Calculations on GeSnC2 (space group R3m) (+0.8% uniaxial strain along [0001]) with PBE yield a mean strain normal to the load axis of -0.076 %.
Calculations on Na3PaF8 (space group I4/mmm, no. 139) (under uniaxial strain of +1.2% in the [001] direction) with r²SCAN yield a mean strain normal to the load axis of -0.206 %.
With PBEsol, we obtain for IrCu7 (space group P4/mmm) (-0.75% uniaxial strain along [110]) a mean strain normal to the load axis of 0.261 %.
With PBEsol, we obtain for ZnTe (space group P63mc) (+0.5% uniaxial strain along [0001]) a mean strain normal to the load axis of -0.113 %.
Calculations on ZrGeTe (space group P4/nmm) (-2.4% uniaxial strain along [001]) with PBE+D3(BJ) yield a mean strain normal to the load axis of 0.544 %.
Calculations on AgLiCl2 (space group R-3m) (+1% uniaxial strain along [0001]) with PBEsol yield a mean strain normal to the load axis of -0.436 %.
Calculations on MoSSe (space group P-3m1) (+1.5% uniaxial strain along [0001]) with PBE+D3(BJ) yield a mean strain normal to the load axis of -0.063 %.
With PBE, we obtain for Li2TaNbO6 (space group R-3, no. 148) (under uniaxial strain of +3% in the [0001] direction) a mean strain normal to the load axis of -0.902 %.
With PBEsol, we obtain for Na2MgSn (space group P63/mmc) (+2% uniaxial strain along [0001]) a mean strain normal to the load axis of -0.141 %.
With r²SCAN, we obtain for CoNiTi2O6 (space group R3, no. 146) (under uniaxial strain of +3.6% in the [0001] direction) (remark: not the ground state) a mean strain normal to the load axis of -0.831 %.
Calculations on Sn (space group P4/nmm) (+2% uniaxial strain along [001]) with PBEsol yield a mean strain normal to the load axis of 2.755 %.
Calculations on NiAs-type IrSn (space group P63/mmc, no. 194) (under uniaxial strain of +4.5% in the [1-100] direction) with PBE yield a mean strain normal to the load axis of -1.727 %.
Calculations on InScZnO4 (space group R3m) (+2% uniaxial strain along [11-20]) with LDA yield a mean strain normal to the load axis of -0.761 %.
With PBEsol, we obtain for Pb2TeS (space group R-3m, no. 166) (under uniaxial strain of +2% in the [11-20] direction) a mean strain normal to the load axis of -0.660 %.
Calculations on InGaN2 (space group P3m1, no. 156) (under uniaxial strain of +0.5% in the [0001] direction) with PBEsol yield a mean strain normal to the load axis of -0.110 %.
Calculations on SiGe (space group P3m1, no. 156) (under uniaxial strain of -1% in the [1-100] direction) with PBE yield a mean strain normal to the load axis of 0.188 %.